Q: What does r²SCAN give for interfacial diffusion of Nb along the Ti-terminated Rh(111)–TiN(111) coincidence boundary (16:13 coincidence cell, rotation angle 13.9°, TiN strained by -0.4% and -0.4%) (remark: this method missed its lab check; an idealized interface; metastable, as the host can rebuild around the defect)?
A: The activation energy for migration of the Nb–vacancy pair on Rh sites along [-101] is 2.03 eV and the activation energy for migration of the Nb–vacancy pair on Rh sites along [1-21] is 2.03 eV.